Crystal & Symmetry & Functional & Remark & Formation energy from the elements [eV atom⁻¹] \\
\hline
Ca2HfSnO6 & Amm2 & LAK & doubtful: it includes the strain energy of another functional's geometry & -3.0 \\